[PBE] cubic Hf3GaC in Pm-3m: net spin moment = 0.00 μB per atom
[r2SCAN+rVV10] Pb3Hg2Br6 in C2/m: net spin moment = 0.00 μB per atom
[r²SCAN] orthorhombic LuAgSe2 in P2_12_12_1: net spin moment = 0.00 μB per atom
[PBE] orthorhombic HfFeSi in Pnma: net spin moment = 0.00 μB per atom
[PBEsol] rhombohedral CaCu2Ga in R-3m: net spin moment = 0.00 μB per atom
[r²SCAN] ScTi4S4 in Cm (remark: the magnetic order is undecided): net spin moment = 0.11 μB per atom
[r²SCAN] tetragonal SrIr2Si2 in I4/mmm: net spin moment = 0.00 μB per atom
[r2SCAN+rVV10] tetragonal CsLi2BP2 in I4/mmm: net spin moment = 0.00 μB per atom
[r2SCAN+D4] triclinic (CHNCl2)(Cl2) in P-1: net spin moment = 0.00 μB per atom
[r²SCAN] cubic Sr2CrRuO6 in Fm-3m: net spin moment = 0.00 μB per atom
[r²SCAN] tetragonal Be2OF2 in I-4m2: net spin moment = 0.00 μB per atom
[r²SCAN] hexagonal HfInB in P-6m2: net spin moment = 0.00 μB per atom
[r2SCAN+rVV10] triclinic RbK2As7 in P1: net spin moment = 0.00 μB per atom
[r2SCAN+rVV10] CuBe3S4 in P-4m2: net spin moment = 0.00 μB per atom
[r2SCAN+rVV10] tavorite-type Fe(SO4)(OH) in C2/c: net spin moment = 0.00 μB per atom
[PBE] orthorhombic YCoO3: net spin moment = 0.00 μB per atom
[PBE0] monoclinic RbSiF5 in Pc: net spin moment = 0.00 μB per atom
[r2SCAN+rVV10] TlCl in Immm: net spin moment = 0.00 μB per atom
[r²SCAN] Y3Pd4 in R-3: net spin moment = 0.00 μB per atom
[PBE] hexagonal ReMn2 in P6_3/mmc: net spin moment = 0.00 μB per atom
[r2SCAN+U] orthorhombic MgVSiO4 in Imma: net spin moment = 0.00 μB per atom
[r²SCAN] tetragonal ScNbGe in P4/nmm (remark: the magnetic order is undecided): net spin moment = 0.20 μB per atom
[PBE] NaBaNbO4 in I-4: net spin moment = 0.00 μB per atom
[r2SCAN+rVV10] hexagonal KCuSe in P6_3/mmc: net spin moment = 0.00 μB per atom
[r²SCAN] hexagonal Mg2Au4ZnPb in P6_3/mmc: net spin moment = 0.00 μB per atom
[r2SCAN+rVV10] monoclinic PbHg2I6 in C2/m: net spin moment = 0.00 μB per atom
[r2SCAN+rVV10] Gd3O2Cl5 in P21/m (remark: the magnetic order is undecided): net spin moment = 0.00 μB per atom
[r2SCAN+rVV10] half-Heusler UPtSn: net spin moment = 0.00 μB per atom
[r2SCAN+U] K3CoO2 in P42/mnm: net spin moment = 0.00 μB per atom
[r2SCANh] Li7N2Cl in Cmmm: net spin moment = 0.00 μB per atom
[HSE06] hexagonal TlSr2Ta3O11 in P6_3/m: net spin moment = 0.00 μB per atom
[PBE] tetragonal ZnBe2Cl6 in P-4n2: net spin moment = 0.00 μB per atom